First-principles data

* low-density amorphous InGaZnO4 (5.53 g/cm³), In atom (neighbours O at 2.07, 2.17, 2.20, 2.24 and 2.32 Å; nearest metal Ga at 3.09 Å; 2.11 Å from the defect) at an O vacancy (charge +1; the missing O was bonded to 2 In and 2 Ga; nearest metals Ga at 1.9 Å, In at 2.1 Å, Ga at 2.5 Å, In at 2.6 Å and Ga at 3.4 Å): r2SCAN (remark: not checked against measurements; a learned potential made the glass; this method's Ga and In couplings were 30 to 70% too small in two measured radicals; the isotropic part lacks core polarization; this form is never the stable one in HSE06) ¹¹⁵In isotropic hyperfine coupling constant 949 MHz, ¹¹⁵In HFCC (smallest-magnitude principal component) 914 MHz, ¹¹⁵In hyperfine interaction along the principal axis of second-strongest coupling 916 MHz, ¹¹⁵In A-tensor principal value (largest by absolute value) 1016 MHz